{"compound": "MgO", "system": "interstitial argon (Ar_{i})", "method": "DD-RSH-CAM", "remark": "the guest may have taken a host atom's site; this charge state isn't settled", "dNN(Ar–Mg) at q = +4 [Å]": 2.33}